Simulation summary

amorphous indium-zinc oxide (1:5 In:Zn), O atom (of a hydroxyl; neighbours Zn at 2.00 Å (which has 3 O), Zn at 2.03 Å (4 O), Zn at 2.08 Å (5 O); H at 1.008 Å; 1.01 Å from the defect) at interstitial H (charge -1; as a hydroxyl; nearest metals Zn at 2.3 Å, Zn at 2.3 Å, Zn at 2.6 Å, Zn at 2.7 Å and Zn at 2.9 Å)
functional: HSE06 ΔSCF on r²SCAN geometries
remark: a learned potential made the glass; it may ionize in a larger cell; metals trap two of the electrons, and in HSE06 such forms are almost never as stable as charge +1; without the cell's charged background, about 0.2 eV higher per unit of positive charge
O 1s binding energy relative to the average for oxygen in the defect-free film: 0.58 eV

the reaction Sc(N(CH3)2)3* → Sc(N(CH3)2)2* + N(CH3)2* on Al/Sc-terminated Al3Sc(111)
functional: r²SCAN+rVV10//rev-vdW-DF2
remark: the same calculation in rev-vdW-DF2 missed its lab check
transition-state energy relative to the adsorbed reactant: 0.74 eV
E$_{TS}$ − E(gas-phase reactant): -2.19 eV

perovskite phase of CaTiO$_3$, stress-free, space group Pnma, pseudocubic axes a ≤ b ≤ c, single domain at 0 K and fixed strain
functional: LDA
remark: the same calculation in r2SCAN+rVV10 missed its lab check; functionals disagree over twofold along one direction; the soft mode is very sensitive to the pseudopotentials; r2SCAN+rVV10 overestimates undoped CaTiO3's permittivity
lowest principal value of the static dielectric constant κ: 155
intermediate principal static dielectric constant: 187
largest principal component of the total (electronic + ionic) static dielectric tensor: 239

F interstitial in amorphous In-Ga-Zn-O (In:Ga:Zn = 4:2:3), at a site where it rests at charge -1 as a fluoride ion, with F bonded to In at 2.25 Å, In at 2.31 Å, In at 2.46 Å, Fermi level at the conduction band minimum, against ½F2
functional: HSE06
remark: a learned potential made the glass; not checked against measurements; one site in one model
defect formation energy E^f[X^q] for q = -1: -3.15 eV

SiH$_4$* on Si-terminated C54-TiSi$_2$(111) with 3.7 preadsorbed N(CH$_3$)$_2$* per nm², 1.36 nm² cell
functional: optB88-vdW//rev-vdW-DF2
remark: a rough estimate, and no saddle
barrier to passage of the molecule through the surface layer, measured from the gas phase: 0.10 eV

low-density a-InGaZnO$_4$ (ρ = 4.75 g/cm³), In atom (bonded to 5 O; 4.00 Å from the defect) at interstitial H (charge -1; as a hydroxyl; nearest metals Zn at 2.4 Å, In at 2.6 Å, In at 2.6 Å, In at 2.9 Å and Zn at 3.2 Å)
functional: r²SCAN
remark: not checked against measurements; a learned potential made the glass; it may ionize in a larger cell; metals trap two of the electrons, and in HSE06 such forms are almost never as stable as charge +1; without the cell's charged background, about 0.2 eV higher per unit of positive charge; with the core hole its sign may differ
In 1s XPS binding energy shift (initial-state approximation) referenced to the mean of all In sites in the defect-free film: -0.03 eV
initial-state In 1s core-level shift (CLS) from the same atom's binding energy in the pristine structure: 0.13 eV

β-Si3N4 (P63/m), Ge on N's site, charge 0, spin 1/2, on the N site with 3 Si at a mean 1.73 Å, about C3h symmetry, nucleus: Si with 4 N at 1.71 to 1.74 Å, 3.98 Å from the atom with the most spin, mean of 6 alike
functional: HSE06
remark: this charge is never the stable one; the isotropic part lacks core polarization
²⁹Si isotropic hyperfine coupling constant: -2.38 MHz
anisotropic ²⁹Si hyperfine constant b (A∥ = a + 2b): -0.21 MHz

MgO (Fm-3m), As on O's site, charge +1, 2 unpaired electrons, no free-carrier scattering, 1e20 defects/cm³
functional: r²SCAN + T-matrix and Boltzmann transport
remark: this method missed its lab check on dopants that give free carriers; the defect's scattering is probably a little low; leaves out scattering by the defect's spin or reorientation
reduction in lattice thermal conductivity at 300 K: 37 %
extra thermal resistivity at T = 300 K: 11 m K/kW

(-221) twin boundary in monoclinic HfO$_2$
functional: r²SCAN
remark: may depend on the cell's size
maximum interstitial hole radius (hole center to nearest nucleus): 2.36 angstrom

gaseous MoFCl2, name: dichlorofluoromolybdenum
functional: ωB97M-V//ωB97X-D3(BJ)
ground-state 2S + 1 value: 4

IrAl (Pm-3m, no. 221), complex of one Ir atom on an Al site and one Al vacancy
functional: PBEsol + transition-state theory with r²SCAN vibrations
remark: the same calculation in r2SCAN missed its lab check on diffusion in compounds; an unusually small prefactor, for which the harmonic approximation is untested
base-10 logarithm of the defect diffusivity in cm²/s at 300 °C: -19.1

bare Cu(111), reaction [C6H6N]* + Hf(OtBu)4 → OtBu* + [C6H6N]Hf(OtBu)3 (Hf(OtBu)4 = tetrakis(tert-butoxo)hafnium) at a full inhibitor layer of aniline (bound by aniline → C6H6N* + ½ H2; 5.4 per nm²), 1.48 nm² cell, gas at 10 Pa
functional: transition-state theory on optB88-vdW//r²SCAN+rVV10
remark: not checked against measurements; a surface atom is drawn up, over an unknown barrier; an inhibitor lifts off the surface, over an unknown barrier; an unconfirmed saddle; with estimated vibrations
activation energy of the reaction from the adsorbed state, from the local Arrhenius slope at 250 °C: 1.68 eV
log10 of the first-order rate constant for reaction of the adsorbed species, in s⁻¹, at 250 °C: -4.6
base-10 logarithm of the reverse rate coefficient in s⁻¹ at 250 °C: 6.9
log10 of the reactive sticking probability at 250 °C: -21.8

reactant complex of the gas-phase reaction Hf(CH3O)3Cp + HOSiH2OSiH2OH → Hf(OSiH2OSiH2OH)(CH3O)3 + CpH, singlet; path: direct proton transfer from the second OH; second reactant: a molecular model of a pair of neighbouring silanols; surface modeled: silica
functional: PBE0-D3(BJ)//ωB97X-D3(BJ)
remark: not checked against measurements
enthalpy relative to the separated reactants at 298 K: -63.6 kJ/mol

methyl-functionalized amorphous SiO$_2$ (model of SiOCH) with 2.8 Si-CH$_3$/nm² and 1.4 OH/nm², reaction O-H* + Ru(dmpd)2 → O-Ru(dmpd)* + Hdmpd (Ru(dmpd)2 = bis(2,4-dimethylpentadienyl)ruthenium) at a full inhibitor layer of (dimethylamino)trimethylsilane (bound by SiMe3(NMe2) + H* → SiC3H9* + C2H7N; 0.7 per nm²), 1.45 nm² cell, gas at 10 Pa
functional: transition-state theory on rev-vdW-DF2//r²SCAN+rVV10
remark: not checked against measurements; one patch of a glass that a learned potential made; the slab may have a lower form; with estimated vibrations
base-10 logarithm of the per-site net rate in s⁻¹ at 150 °C, assuming no competing reactions: -13.7
base-10 logarithm of the per-site net rate in s⁻¹ at 250 °C, assuming no competing reactions: -11.3
base-10 logarithm of the per-site net rate in s⁻¹ at 350 °C, assuming no competing reactions: -9.6

Al3Hf (I4/mmm), randomly placed Al atoms on Hf sites, D022 structure, 6.2 per 100 lattice sites, or 25% of the Hf sites
functional: PBEsol
typical nearest-neighbor distance d(Hf–Hf): 3.91 angstrom
typical shortest Hf–Al distance for each Hf atom: 2.78 angstrom
typical nearest-neighbor distance d(Al–Al): 2.77 angstrom

scission of surface-bound Ru(CH$_2$CHCHCH$_2$)(CO)$_2$ into surface-bound Ru(CO)$_2$ and CH$_2$CHCHCH$_2$ on Ru(0001)
functional: rev-vdW-DF2
remark: this method puts whole depositions too far uphill
ΔE$_r$ (each adsorbed species calculated separately): -0.38 eV

gaseous Mg(SMe)2⁻, doublet, anion of: bis(methanethiolato)magnesium
functional: ωB97X-D3(BJ)
Mg Hirshfeld charge: 0.03 e
least positive Hirshfeld charge on one methanethiolato ligand: -0.52 e
most positive Hirshfeld charge on one methanethiolato ligand: -0.51 e
Hirshfeld spin density on Mg: 0.81
lowest Hirshfeld spin population on one methanethiolato ligand: 0.07
highest Hirshfeld spin population on one methanethiolato ligand: 0.12

isolated neutral He–Hg atom pair, lowest electronic state found, the interaction energy over the bare nuclei's repulsion
functional: scalar-relativistic r²SCAN
remark: not checked against measurements
screening function Φ(R = 0.35 Å): 0.112
screening function Φ(R = 0.4 Å): 0.0905
screening function Φ(R = 0.45 Å): 0.0735
screening function Φ(R = 0.5 Å): 0.0600
screening function Φ(R = 0.6 Å): 0.0411
screening function Φ(R = 0.7 Å): 0.0289

Ta$_4$N$_3$ (I4/mmm, no. 139), Cu impurity, an ordered alloy, rich limits set by the pure elements or spontaneous vacancies, ignoring other compounds
functional: RPBE on r²SCAN geometries
remark: the same calculation in r2SCAN missed its lab check
activation energy for Ta-vacancy-mediated diffusion at equilibrium under Ta-rich conditions, referenced to the most stable site: 3.85 eV
equilibrium activation energy Q for diffusion via Ta vacancies in the N-rich limit, measured from its lowest-energy site: 3.76 eV

V_S–O_S vacancy–substitution complex, coplanar, in isolated monolayer 2H-MoS$_2$
functional: dielectric-dependent range-separated hybrid r²SCAN
remark: such values missed their lab check
transition level ε(+1/0) measured from the VBM: 0.22 eV
transition level ε(+1/0) measured down from the CBM: 2.53 eV
ε(+1/0) − E$_{vac}$: -6.44 eV
transition level ε(0/-1) measured from the VBM: 2.05 eV
transition level ε(0/-1) measured down from the CBM: 0.70 eV
ε(0/-1) − E$_{vac}$: -4.61 eV

unsupported 4-cation-layer slab model of the (0001) surface of α-Al$_2$O$_3$ (corundum, R-3c), indexed on a 4.8 × 4.8 × 13.0 Å cell, bare
functional: r²SCAN+rVV10
remark: not checked against measurements
mean nearest-neighbor cation–anion distance in cation layer 1 from the surface (two-face average): 1.797 angstrom
mean nearest-neighbor cation–anion distance in cation layer 2 from the surface (two-face average): 1.905 angstrom

Mo(CH3C(CH2)(CH3)N) adsorbed on Si-terminated tetragonal MoSi2(112)
functional: rev-vdW-DF2
adsorbate net charge from Bader charge analysis: -0.38 e
adsorption-induced work function shift Δφ for a surface area of 1.24 nm² per adsorbate: -0.24 eV
highest adsorbate normal-mode frequency (harmonic approximation): 3022 1/cm

gas-phase dissociation MoCl3(OtBu) → MoCl3 + OtBu
functional: PBE0-D3(BJ)//ωB97X-D3(BJ)
remark: not checked against measurements
bond dissociation energy at 0 K: 3.41 eV

AlEt3 adsorbed on bare TiN(111), ending in Ti, coverage 1.08 per nm², reacted: split into AlC2H5 (on Ti), C2H2 (on Ti), 4 × H (on Ti) and C2H4 (on Ti), 2 Al-C and 4 C-H bonds opened
functional: rev-vdW-DF2
remark: the same calculation in r2SCAN+rVV10 missed its lab check; counts from the monomer, though the vapour can be largely dimers; other products may be lower
energy change on reactive adsorption of the gas-phase molecule (negative if exothermic): -8.91 eV